Li₂MgZnN₂ in I-42d by r2SCAN meta-GGA => formation energy -0.58 eV per atom
RbCu2S3 in Cmcm by r²SCANh => atomic volume 21.9 Å³ per atom
K2Ca4Si8O21 in P-1 by r2SCAN meta-GGA => B0 72 GPa
ErNiRu in Imma by r2SCAN meta-GGA (remark: 4f moments left out) => magnetization M 0.00 μB per atom